Calculated properties

Q: What does r2SCAN meta-GGA give for N diffusion along the coincidence interface of Ir(111) with N-terminated wurtzite AlN(000-1) (matched at 4:3 surface cells, rotated by 30°, AlN strained by 1% and 1%) (remark: this method missed its lab check; an idealized interface)?
A: The substitutional N energy relative to the most stable N site there is 1.42 eV and the energy of the N interstitial relative to the lowest-energy N configuration there is 0.00 eV.

Q: What does r2SCAN meta-GGA give for N diffusion along the Σ7 (321)[-111] symmetric tilt grain boundary in bcc Mo (remark: this method missed its lab check)?
A: The substitutional N energy relative to the most stable N site there is 1.30 eV and the energy of the N interstitial relative to the lowest-energy N configuration there is 0.00 eV.